DFT results

[r2SCAN+rVV10] α-cristobalite SiO₂(101) with a single-silanol density of 4.9 nm⁻², band of the Si-O stretch of OH bonded to Si (mixed with the bend of OH bonded to Si; motion of the slab's own bonds; the lower in wavenumber of 2 such; one mode per cell) at the reacting site before the step Zr-O-H* + HfCl4 → Zr-O-HfCl3* + HCl (earlier: ZrCl4 binds at O-H and loses Cl as HCl, then H2O replaces the grafted group's Cl with OH, releasing HCl (three times)), A_cell = 1.6 nm² (remark: such values missed their lab check in r2SCAN+rVV10): harmonic normal-mode frequency = 892 cm⁻¹
[PBEsol at r2SCAN's lattice] zinc-blende GaAs, complex of O replacing As and Mg replacing Ga, charge -2, Cs symmetry, local vibrational mode: the 2nd highest of 3, shared by the defect's O and Mg: vibrational wavenumber in the harmonic approximation using a cell with 64 sites and a single k point = 473 cm⁻¹
[r2SCAN+rVV10] amorphous InGaZnO₄ slab bearing 6.9 OH per square nanometer of surface, band of the umbrella of CH3 bonded to C (mixed with the wag of CH2 bonded to C and O; 3 modes per cell) at the reacting site after the step O-H* + Si(OEt)4 → O-Si(OEt)3* + EtOH, A_cell = 1.2 nm² (remark: such values missed their lab check in r2SCAN+rVV10; one small patch, and a learned potential made the glass; the product may have lower forms): ω_harm (intensity-weighted mean) = 1394 cm⁻¹, harmonic wavenumber after deuteration (H → D) = 1145 cm⁻¹
[DFT-PBEsol] clean Ru(0001), band of the C-H stretch of CH3 bonded to N (the lower in wavenumber of 2 such; 2 modes per cell) at the reacting site before the step NMe2* → NMe* + CH3* (earlier: NMe2 is adsorbed alone), A_cell = 1.0 nm² (remark: such values missed their lab check in r2SCAN+rVV10): ω_harm (intensity-weighted mean) = 2640 cm⁻¹
[r2SCAN+rVV10] clean (2 × 1) Si(001) surface, band of the antisymmetric Si-C stretch of C bonded to four Si (mixed with the rock of SiH3 bonded to C; one mode per cell) at the reacting site after the step SiH4(g) → SiH3* + H* (at the two atoms of one dimer (bare Si and bare C)), A_cell = 2.4 nm² (remark: the structure has an imaginary mode, so may not be a minimum; the product may have lower forms): harmonic normal-mode frequency = 715 cm⁻¹, harmonic wavenumber after deuteration (H → D) = 659 cm⁻¹
[RPBE at r2SCAN's lattice] β-Si3N4 [P63/m], Al on Si's site next to a vacancy of N, charge -1, Cs symmetry, local vibrational mode: the 2nd highest of 2, mostly of atoms other than the defect's Al, in a phonon gap (remark: its lab check passed, but had no case like this): mode frequency (harmonic) = 823 cm⁻¹
[DFT-PBEsol] hydroxylated monoclinic HfO₂(001) slab carrying 7.6 bridging OH groups per square nanometer, band of the bend of OH bonded to two Hf (the highest in wavenumber of 3 such; 3 modes per cell) at the reacting site before the step O-H* + MoO2Cl2 → O-MoO2Cl* + HCl, A_cell = 1.1 nm² (remark: such values missed their lab check in r2SCAN+rVV10): ω_harm (intensity-weighted mean) = 1126 cm⁻¹
[HSE06 at r2SCAN's lattice] sphalerite-type CdTe, complex of Na replacing Cd and Ag replacing Cd, charge 0, Cs symmetry, local vibrational mode: the highest of 4 found about its light atoms (remark: may lie within the host's longitudinal optical band): vibrational wavenumber in the harmonic approximation using a cell with 64 sites and a single k point = 168 cm⁻¹